Simulation summary

1. hydroxylated (1̄11) surface of monoclinic HfO₂ with terminal and bridging OH coverages of 2.3 and 2.3 nm⁻², respectively, reaction O-H* + MoO2Cl2 → O-MoO2Cl* + HCl at a full inhibitor layer of (dimethylamino)trimethylsilane (bound by SiMe3(NMe2) + H* → SiC3H9* + C2H7N; 3.1 per nm²), less one molecule per cell,, 1.31 nm² of surface per supercell: rev-vdW-DF2//r2SCAN+rVV10 (remark: not checked against measurements; the reference layer relaxed to a lower form) energy change of reaction from isolated reactants to adsorbed products -0.81 eV, overall energy change of reaction from isolated reactants to isolated products -0.57 eV